First-principles data

We ran r2SCAN on the (001) surface of CoNi (Fd-3m) (6.9 Å film) and found that its density of states within about 0.2 eV of the Fermi level is 1.109 states/eV per atom, its spin polarisation near the Fermi level is -77.07 % and its largest spin moment on one atom is 2.015 μB.